(110) RuNi2Cu surface (P4/mmm, #123), d_slab = 3.6 Å
functional: DFT-LDA
near-Fermi-level density of states (DOS, window half-width ≈ 0.2 eV): 1.205 states/eV per atom

(101) BaMgCu surface (P4/nmm, #129), d_slab = 7.8 Å
functional: HSE06 hybrid DFT
near-Fermi-level density of states (DOS, window half-width ≈ 0.2 eV): 0.576 states/eV per atom

(110) NiCuZnAl surface (P4mm, #99), d_slab = 8.2 Å
functional: HISS
near-Fermi-level density of states (DOS, window half-width ≈ 0.2 eV): 0.278 states/eV per atom

ZrTiCoPd (P4mm, #99)
functional: MS-PBEl
near-Fermi-level density of states (DOS, window half-width ≈ 0.2 eV): 0.867 states/eV per atom
avg. Fermi velocity vF: 2.871 10⁵ m/s